DFT results

Within DFT-r2SCAN, Y_Si-V_Si pair in orthorhombic yttrium monosilicide (YSi) (No. 63) (remark: not checked against measurements; a lower path may exist; uses lower magnetic states in which it wasn't relaxed) is found to have a pressure derivative of the migration enthalpy, ∂H_m/∂p, for hops along b of 20.7 Å³, an attempt frequency for hops along the b axis (Vineyard theory) of 38 THz and an absolute value of the imaginary vibrational frequency of the transition state for the hop along b of 5.2 THz. Si on Ni's site paired with one Ni vacancy in Ni2Si (Pnma) was studied in DFT-r2SCAN (remark: not checked against measurements), where its migration volume ΔV_m along [001] equals 4.4 Å³, its attempt frequency ν* along the c axis (Vineyard) equals 2.1 THz and its magnitude of the imaginary frequency at the saddle point along c equals 2.7 THz. Within DFT-r2SCAN, V_Pd-V_Si divacancy in hexagonal palladium silicide (Pd2Si) (No. 189) (remark: not checked against measurements; a lower path may exist; may depend on the cell's size; the crystal distorts easily, so it may depend on the cell) is found to have an activation volume of migration in the basal plane of -2.3 Å³ and an absolute value of the imaginary vibrational frequency at the transition state for diffusion within the basal plane of 0.7 THz. Within DFT-r2SCAN, Al-Ti divacancy in Al2Ti (Cmmm) (with the a axis shorter than b) (remark: not checked against measurements; a lower path may exist; uses lower magnetic states in which it wasn't relaxed) is found to have a migration volume for diffusion along [100] of 0.0 Å³, a harmonic transition state theory (hTST) attempt frequency for jumps along a of 31 THz and a magnitude of the imaginary frequency at the saddle point for migration along a of 3.1 THz. V_Ir-V_Si divacancy in orthorhombic iridium monosilicide (IrSi) (No. 62) was studied in DFT-r2SCAN (remark: not checked against measurements; the perfect crystal would probably distort at 0 K; a lower path may exist; the crystal distorts easily, so it may depend on the cell), where its migration volume ΔV_m along [001] equals -4.1 Å³, its attempt frequency ν* along the c axis (Vineyard) equals 58 THz and its magnitude of the imaginary frequency at the saddle point along c equals 3.9 THz. V_Hf-V_Si divacancy in tetragonal dihafnium silicide (Hf2Si) (No. 140) was studied in DFT-r2SCAN (remark: not checked against measurements), where its migration volume ΔV_m along [001] equals -4.2 Å³, its attempt frequency ν* along the c axis (Vineyard) equals 95 THz and its magnitude of the imaginary frequency at the saddle point along c equals 3.9 THz. Within DFT-r2SCAN, interstitial Al in Pd2Al3 (P-3m1) (remark: not checked against measurements) is found to have an activation volume of migration in the basal plane of 2.9 Å³, an effective attempt frequency from the Vineyard formula, within the basal plane of 3.1 THz and an absolute value of the imaginary vibrational frequency at the transition state for diffusion within the basal plane of 3.0 THz. Pd_Al-V_Al pair in cubic PdAl (No. 198) was studied in DFT-r2SCAN (remark: not checked against measurements), where its migration volume equals 4.5 Å³, its attempt frequency from Vineyard theory equals 5.8 THz and its magnitude of the imaginary frequency at the saddle point equals 3.1 THz.